Simulation summary

| compound | space group | case | theory | remark | result |
|---|---|---|---|---|---|
| amorphous SiO2 with 4.1 OH per nm² | - | N atom (in C4H12NSi; bonded to 2 C and Si; accepting an H bond from O) of the adsorbed product of the step O-H* + SiH2(NEt2)2 → O-SiH2(NEt2)* + HNEt2, coverage 0.69 per nm² | r2SCAN ΔSCF on r2SCAN+rVV10 geometries | not checked against measurements; one small patch, and a learned potential made the glass; the surface is metastable, as it has a lower form; the product may have lower forms | core-level N 1s binding-energy shift (relative to N bonded to 2 C and Si in gaseous SiH2(NEt2)2) 0.84 eV; initial-state part of the N 1s shift (relative to N bonded to 2 C and Si in gaseous SiH2(NEt2)2) 1.45 eV; final-state (screening) part of the N 1s shift (relative to N bonded to 2 C and Si in gaseous SiH2(NEt2)2) -0.61 eV |
| gas-phase reaction TeMeEt → TeMe + Et | - | - | a collision-limit estimate on ωB97M-V//PBE0-D3(BJ) | not checked against measurements; spin-orbit coupling is treated only roughly | log10 of an upper bound on the high-pressure rate constant in s⁻¹ (200 °C) -4.2; log10 of an upper bound on the high-pressure rate constant in s⁻¹ (300 °C) -0.2; log10 of an upper bound on the high-pressure rate constant in s⁻¹ (400 °C) 2.6 |
| alpha-alumina | R-3c | N dopant on an O site adjacent to a vacancy on the O sublattice, charge +2, spin 1/2, about C1 symmetry, nucleus: Al with 4 O at 1.75 to 1.96 Å and 1 N at 1.86 Å, 1.86 Å from the atom with the most spin | PBEsol on HSE06 geometries | the sign means little, as η is near 1 | quadrupole coupling eQVzz/h of ²⁷Al 7.58 MHz |
| C on O's site near the interface of amorphous SiO2 on amorphous InGaZnO4 (model 2) | - | 2.0 Å into the amorphous InGaZnO4 from interface 1 | TASK | one site in one model; a metastable level in HSE06; the glass itself may hold the carrier; includes a wider rearrangement of the stack; an unsure charge correction; the same calculation in HSE06 missed its lab check | transition level above valence band of amorphous InGaZnO4 (+4/+3) 1.57 eV |